compound	space group	case	functional	remark	result
LaCu2Al3	P6/mmm	Ag substituting for Cu, 1 in 18	HSE06	doubtful: it includes the strain energy of another functional's geometry	substitution energy 0.30 eV
Heusler FeCo2Ga	-	-	PBEsol+DMFT	-	long-time d-shell moment in the paramagnet (maximum over sites) 2.603 μB; largest instantaneous d-shell magnetic moment 2.803 μB
Zr2Pt3Si4	P2_1/c, no. 14	neutral Si vacancy (11-fold site), 36 atoms/cell	HSE06	doubtful: the cells may differ in a second way, such as a distortion that only some of them made, so their differences needn't come from the stated change	D(E) averaged from about 0.4 eV below to about 0.4 eV above E_F 0.309 states/eV per atom
ZrPtSSe3	Pm, no. 6	nanosheet, 1-layer	rVV10	doubtful	hole eff. mass (directional harmonic avg.) 0.369 m₀
ZrNb2C2	Immm	-	PET-OMAD-S (machine-learned potential)	-	bulk modulus 198 GPa
Hf2TiSi2	P4/mbm, no. 127	neutral Ti vacancy, pure-element reservoirs, 30-atom supercell	HSE06	doubtful: it includes the strain energy of another functional's geometry	formation energy 3.31 eV
IrRhCoCu	P3m1, no. 156	-	HSE06	-	D(E) averaged from about 0.2 eV below to about 0.2 eV above E_F 0.420 states/eV per atom; spin polarisation near the Fermi level -29.41 %; largest single-site spin moment (m_max) 2.350 μB
ordered Cd0.6Zn0.4S0.4Se0.6	R3m, no. 160	-	r2SCAN	-	formation energy from the elements -0.80 eV per atom
Sb3AsS6	P2_1/m, no. 11	-	LDA	-	calculated smallest direct gap 0.385 eV
ordered Hf0.25Ti0.75Zn	P4/mmm, no. 123	neutral Hf vacancy, 32 atoms/cell	LDA	doubtful	total magnetization of the cell 0.019 μB
Ta3TiC4	R-3m, no. 166	-	MACE-MPA-0 (machine-learned potential)	-	formation energy from the elements -0.73 eV per atom
Ir3CoSi2	Pmc21	(110) surface, 6.9 Å film	PBEsol	-	γ_surf 2.56 J/m2
ordered Ta0.375Nb0.625	Im-3m, no. 229	-	r2SCAN	-	formation energy from the elements 0.00 eV per atom
RaAg2SnSe4	I222, no. 23	(010) surface, t_film = 11.3 Å	HSE06	-	valence band maximum below the vacuum level 5.88 eV
V4Cr3	Cm, no. 8	(010) surface, t_film = 4.3 Å	r2SCAN	-	γ_surf 3.31 J/m2
Sr2Ca2SO3	Imm2, no. 44	-	HSE06	-	average distance from S to its 6 nearest neighbors 2.714 Å
ordered Cd0.625Zn0.375S	P3m1, no. 156	In atom occupying a Cd lattice site (site 2 of 5), site fraction 1/15	PBEsol	-	substitution energy 0.93 eV
Fe3GeTe2	P6_3/mmc, no. 194	neutral Fe vacancy (11-fold site), pure-element reservoirs, 36-atom supercell	rVV10	-	formation energy 0.23 eV
ZrNbNO3	P2_1, no. 4	(100) surface, t_film = 5.0 Å	HISS	-	calculated smallest direct gap 4.433 eV
YbVO4	I41/amd	-	HSE06	-	largest single-site spin moment (m_max) 0.956 μB
V3Te	Pm-3n	Se substituting for Te, 1 in 8	r2SCAN	-	substitution energy -0.27 eV
NbMo7	R-3m, no. 166	neutral Mo vacancy (site 3 of 3), 32 atoms/cell	r2SCAN	-	avg. 1NN radial relaxation around the defect (+ outward, − inward) -0.016 Å; maximum host-atom displacement 0.070 Å
TiRhAs	P31m, no. 157	Mg atom occupying a Ti lattice site, site fraction 1/9	r2SCAN	-	a 6.477 Å; c lattice constant 3.732 Å; average of the 11 shortest interatomic distances from the doping site 2.833 Å; change in average atomic volume 0.603 %
KBiSeTe	R3m, no. 160	(11-20) surface, t_film = 8.7 Å	LDA	doubtful: it includes the strain energy of another functional's geometry	γ_surf 0.40 J/m2
Ag2Sn	I4/mmm, no. 139	(100) surface, t_film = 9.1 Å	HSE06	-	D(E) averaged from about 0.2 eV below to about 0.2 eV above E_F 0.260 states/eV per atom
Sc6AsP2Sb3	C2/m, no. 12	-	MACE-MPA-0 (machine-learned potential)	-	formation energy from the elements -1.17 eV per atom
Cr5Mn	C2/m, no. 12	(110) surface, t_film = 10.6 Å	r2SCAN	doubtful: it includes the strain energy of another functional's geometry	γ_surf 3.70 J/m2
Ge3S2Se	P2_1/m, no. 11	Cl atom occupying a S lattice site (site 2 of 2), site fraction 1/8	HSE06	-	calculated max. energy gap near E_F 0.594 eV; calculated HOMO-LUMO gap 0.000 eV
Fe3Sn	P6_3/mmc, no. 194	Ni atom occupying a Fe lattice site, site fraction 1/18	MS1	-	D(E) averaged from about 0.4 eV below to about 0.4 eV above E_F 0.565 states/eV per atom; spin polarisation near the Fermi level -14.75 %; total magnetization of the cell 41.33 μB; largest single-site spin moment (m_max) 2.523 μB
TaNbWMo	F-43m	neutral W-on-Mo antisite, 32-atom cell, from the pure elements	OFR2	doubtful: it includes the strain energy of another functional's geometry	formation energy 0.15 eV
Fe3Ru5Co2Ni4	Amm2, no. 38	-	BEEF-vdW	-	magnetic moment per atom 0.74 μ_B/atom
Au4Ag7	P-6m2, no. 187	neutral Au vacancy (11-fold site), 33 atoms/cell	HSE06	-	D(E) averaged from about 0.4 eV below to about 0.4 eV above E_F 0.220 states/eV per atom